DFT results

HSE gives missing O atom with H added, near the boundary of amorphous ZrO₂ on amorphous Al₂O₃ (5.2 Å deep in a-Al₂O₃, measured from interface 1) (remark: one site in one model; this method missed its lab check) an isotropic Al-27 hyperfine coupling constant of the atom with the largest spin density, charge state 0 of 702.2 MHz.